Calculated properties

* ZrTaNbN₃ in C2/m: PBE (remark: doubtful: the cells may differ in a second way, such as a distortion that only some of them made, so their differences needn't come from the stated change) electronic DOS in a window of about ±0.4 eV centered on the Fermi energy 0.359 states/eV per atom, relative energy E_rel (reference: Imm2 ordering) -5.808 meV/atom
* Co2FeCd in Fm-3m: revPBE total magnetic moment per atom 1.4 μB per atom